First-principles data

When cubic perovskite KNbO3 (uniaxial strain ∥ [001]: +1%, transverse dimensions constant) is calculated with HSE06, the onset of the high-absorption region (α ≥ 10/μm) is 3.690 eV, the reflectivity at 589 nm is 15.19 %, the refractive index at 589 nm is 2.277, the k at 589 nm is 0.000 and the refractive index at 193 nm is 2.143. As measured, unstrained KNbO3 (Amm2) has a refractive index of 2.2 (single crystal, at 633 nm).
We ran ωB97X on Cs5AuO2Te (P4/mmm, No. 123) (under uniaxial strain of +0.75% in the [001] direction) and found that its onset of the high-absorption region (α ≥ 10/μm) is 7.340 eV, its reflectivity at 589 nm is 5.902 %, its refractive index at 589 nm is 1.642, its k at 589 nm is 0.000, its refractive index at 193 nm is 1.905 and its k at 193 nm is 0.002.
When Al4Si3GeO14 (R-3m, No. 166) is calculated with GW (G₀W₀@PBE), the onset of the high-absorption region (α ≥ 10/μm) is 6.543 eV, the reflectivity at 589 nm is 7.638 %, the refractive index at 589 nm is 1.764, the k at 589 nm is 0.000, the refractive index at 193 nm is 2.015 and the k at 193 nm is 0.122.
When Ta2MoO8 (Cmm2, No. 35) is calculated with HSE06, the onset of the high-absorption region (α ≥ 10/μm) is 3.721 eV, the reflectivity at 589 nm is 16.72 %, the refractive index at 589 nm is 2.383, the k at 589 nm is 0.000, the refractive index at 193 nm is 2.099 and the k at 193 nm is 1.197.
When K2Au2HfTe4 (C222, No. 21) is calculated with TASK, the onset of the high-absorption region (α ≥ 10/μm) is 2.151 eV, the reflectivity at 589 nm is 29.38 %, the refractive index at 589 nm is 3.315, the k at 589 nm is 0.397, the refractive index at 193 nm is 2.059 and the k at 193 nm is 1.121.
When BeZn6S7 (R3m, No. 160) is calculated with r2SCAN, the onset of the high-absorption region (α ≥ 10/μm) is 4.290 eV, the reflectivity at 589 nm is 17.85 %, the refractive index at 589 nm is 2.463, the k at 589 nm is 0.000, the refractive index at 193 nm is 3.596 and the k at 193 nm is 2.004.
We ran GW (G₀W₀@r²SCAN) on pyrite-type GeN2 (Pa-3, No. 205) (under uniaxial strain of -3% in the [111] direction) and found that its onset of the high-absorption region (α ≥ 10/μm) is 5.298 eV, its reflectivity at 589 nm is 17.35 %, its refractive index at 589 nm is 2.428, its k at 589 nm is 0.000, its refractive index at 193 nm is 3.035 and its k at 193 nm is 0.396.
We ran HSE06 on CoTiCl6 (R-3) and found that its onset of the high-absorption region (α ≥ 10/μm) is 3.181 eV, its reflectivity at 589 nm is 15.35 %, its refractive index at 589 nm is 2.288, its refractive index at 193 nm is 1.541 and its k at 193 nm is 0.651.
When CaCdMo2O8 (I-4) (on the lattice of SrCaMo2O8) is calculated with HSE06, the onset of the high-absorption region (α ≥ 10/μm) is 5.106 eV, the reflectivity at 589 nm is 12.80 %, the refractive index at 589 nm is 2.115, the k at 589 nm is 0.000, the refractive index at 193 nm is 2.064 and the k at 193 nm is 1.169.
When CuGa4AlTe8 (P-42m) (+1.5% uniaxial strain along [001]) is calculated with r2SCAN, the onset of the high-absorption region (α ≥ 10/μm) is 1.853 eV, the reflectivity at 589 nm is 32.84 %, the refractive index at 589 nm is 3.537, the k at 589 nm is 0.695, the refractive index at 193 nm is 1.515 and the k at 193 nm is 2.261.
We ran HSE06 on B2 SrTe and found that its onset of the high-absorption region (α ≥ 10/μm) is 2.622 eV, its reflectivity at 589 nm is 23.97 %, its refractive index at 589 nm is 2.918, its k at 589 nm is 0.012, its refractive index at 193 nm is 1.532 and its k at 193 nm is 1.954. As measured, SrTe (Fm-3m) has a refractive index of 2.367 (at 656 nm).
When double perovskite Ba2YSbO6 (Fm-3m) is calculated with PBEsol, the onset of the high-absorption region (α ≥ 10/μm) is 5.026 eV, the reflectivity at 589 nm is 13.50 %, the refractive index at 589 nm is 2.162, the k at 589 nm is 0.000, the refractive index at 193 nm is 2.521 and the k at 193 nm is 1.161.
We ran GW (G₀W₀@r²SCAN) on MgGeS3 (Pnma, No. 62) and found that its onset of the high-absorption region (α ≥ 10/μm) is 1.802 eV, its reflectivity at 589 nm is 38.84 %, its refractive index at 589 nm is 3.974, its k at 589 nm is 1.118, its refractive index at 193 nm is 2.588 and its k at 193 nm is 1.992.
We ran HSE06 on In3AuO6 (P-1, No. 2) (under an applied pressure of 2 GPa) and found that its onset of the high-absorption region (α ≥ 10/μm) is 3.679 eV, its reflectivity at 589 nm is 15.45 %, its refractive index at 589 nm is 2.295, its k at 589 nm is 0.000, its refractive index at 193 nm is 1.786 and its k at 193 nm is 0.824.
When akimotoite (MgSiO3) (R-3) (+3% biaxial strain in the (11-20) plane) is calculated with PBEsol, the onset of the high-absorption region (α ≥ 10/μm) is 6.450 eV, the reflectivity at 589 nm is 8.446 %, the refractive index at 589 nm is 1.819, the k at 589 nm is 0.000, the refractive index at 193 nm is 2.115 and the k at 193 nm is 0.149. Experimentally, unstrained MgSiO3 (enstatite) has a refractive index of 1.65 (approximate average index).
We ran HSE06 on HgPbS (P3m1, No. 156) (at the lattice parameters of HgGeS) and found that its onset of the high-absorption region (α ≥ 10/μm) is 0.974 eV, its reflectivity at 589 nm is 37.04 %, its refractive index at 589 nm is 3.741, its k at 589 nm is 1.135, its refractive index at 193 nm is 1.413 and its k at 193 nm is 1.745.
We ran DD-r²SCANH on MgLa2HfO6 (R3, No. 146) (at the lattice parameters of MgY2HfO6) and found that its onset of the high-absorption region (α ≥ 10/μm) is 7.481 eV, its reflectivity at 589 nm is 11.62 %, its refractive index at 589 nm is 2.034, its k at 589 nm is 0.000, its refractive index at 193 nm is 2.429 and its k at 193 nm is 0.000.
We ran HSE06 on CsKCa2P2 (P4mm, No. 99) and found that its onset of the high-absorption region (α ≥ 10/μm) is 2.991 eV, its reflectivity at 589 nm is 18.97 %, its refractive index at 589 nm is 2.543, its k at 589 nm is 0.000, its refractive index at 193 nm is 1.033 and its k at 193 nm is 1.405.
We ran MS1 on N (C2221, No. 20) (under an applied pressure of 1 GPa) and found that its onset of the high-absorption region (α ≥ 10/μm) is 8.643 eV, its reflectivity at 589 nm is 3.182 %, its refractive index at 589 nm is 1.434, its k at 589 nm is 0.000, its refractive index at 193 nm is 1.578 and its k at 193 nm is 0.000. Experiment gives N2 (solid) at ambient pressure a refractive index of 1.22 (4 K).
When Li2CuPS4 (I-42m, No. 121) is calculated with DSH, the onset of the high-absorption region (α ≥ 10/μm) is 3.785 eV, the reflectivity at 589 nm is 17.33 %, the refractive index at 589 nm is 2.426, the k at 589 nm is 0.000, the refractive index at 193 nm is 2.415 and the k at 193 nm is 0.879.
When Aurivillius-phase BaBi2Nb2O9 is calculated with r²SCAN+D3(BJ), the onset of the high-absorption region (α ≥ 10/μm) is 3.550 eV, the reflectivity at 589 nm is 19.62 %, the refractive index at 589 nm is 2.590, the k at 589 nm is 0.000, the refractive index at 193 nm is 1.826 and the k at 193 nm is 1.669.
We ran HSE06 on ordered Hf0.25Zr0.75O2 (I-42m, No. 121) (+1.5% isotropic strain within the (100) plane) (remark: doubtful: the differences between the cells may be largely numerical noise or rounding) and found that its onset of the high-absorption region (α ≥ 10/μm) is 5.915 eV and its k at 193 nm is 0.449.
We ran SCAN on TeSe2 (P41212, No. 92) and found that its onset of the high-absorption region (α ≥ 10/μm) is 1.323 eV, its reflectivity at 589 nm is 51.76 %, its refractive index at 589 nm is 4.979, its k at 589 nm is 2.353, its refractive index at 193 nm is 1.161 and its k at 193 nm is 1.142.
When Se (Cmcm, No. 63) is calculated with rev-vdW-DF2, the onset of the high-absorption region (α ≥ 10/μm) is 1.153 eV, the reflectivity at 589 nm is 48.50 %, the refractive index at 589 nm is 4.397, the k at 589 nm is 2.241, the refractive index at 193 nm is 2.145 and the k at 193 nm is 0.960. Experiment gives Se (amorphous) a refractive index of 2.45 (infrared, 1-5 um).
We ran DD-r²SCANH on HgCN2 (P21/c, No. 14) (-0.5% isotropic strain within the (001) plane) and found that its onset of the high-absorption region (α ≥ 10/μm) is 4.643 eV, its reflectivity at 589 nm is 12.74 %, its refractive index at 589 nm is 2.110, its k at 589 nm is 0.000, its refractive index at 193 nm is 2.111 and its k at 193 nm is 1.085.
We ran r2SCAN on Ca4GaTaO8 (Cmmm, No. 65) and found that its onset of the high-absorption region (α ≥ 10/μm) is 4.634 eV, its reflectivity at 589 nm is 11.78 %, its refractive index at 589 nm is 2.045, its k at 589 nm is 0.000, its refractive index at 193 nm is 2.481 and its k at 193 nm is 0.849.
We ran rev-vdW-DF2 on SiH4 (C2/c, No. 15) (under an applied pressure of 6 GPa) and found that its onset of the high-absorption region (α ≥ 10/μm) is 5.852 eV, its reflectivity at 589 nm is 11.48 %, its refractive index at 589 nm is 2.025, its k at 589 nm is 0.000, its refractive index at 193 nm is 3.469 and its k at 193 nm is 0.949.
We ran HSE06+D3(BJ) on Ta3SBr7 (Cm, No. 8) (under uniaxial strain of -3% in the [010] direction) and found that its onset of the high-absorption region (α ≥ 10/μm) is 1.708 eV, its reflectivity at 589 nm is 14.92 %, its refractive index at 589 nm is 2.231, its k at 589 nm is 0.222, its refractive index at 193 nm is 2.403 and its k at 193 nm is 0.807.
When Ba2OTe (P4/nmm, No. 129) (-3% isotropic strain within the (001) plane) is calculated with GAM, the onset of the high-absorption region (α ≥ 10/μm) is 2.833 eV, the reflectivity at 589 nm is 21.85 %, the refractive index at 589 nm is 2.753, the k at 589 nm is 0.079, the refractive index at 193 nm is 1.293 and the k at 193 nm is 1.814.
We ran HSE06 on Pb3Be3S2Se4 (Cm, No. 8) (under uniaxial strain of -1.5% in the [010] direction) and found that its onset of the high-absorption region (α ≥ 10/μm) is 2.432 eV, its refractive index at 193 nm is 2.030 and its k at 193 nm is 2.014.
We ran r2SCAN on InS (Pnnm, No. 58) (shear strain of +1.12% between the [010] and [100] directions) and found that its onset of the high-absorption region (α ≥ 10/μm) is 2.308 eV, its reflectivity at 589 nm is 30.49 %, its refractive index at 589 nm is 3.466, its k at 589 nm is 0.036, its refractive index at 193 nm is 1.763 and its k at 193 nm is 1.867.
We ran HSE06 on Sn2Pt2S3Se5 (Pm, No. 6) and found that its onset of the high-absorption region (α ≥ 10/μm) is 1.957 eV, its reflectivity at 589 nm is 42.42 %, its refractive index at 589 nm is 4.589, its k at 589 nm is 0.801, its refractive index at 193 nm is 2.411 and its k at 193 nm is 1.857.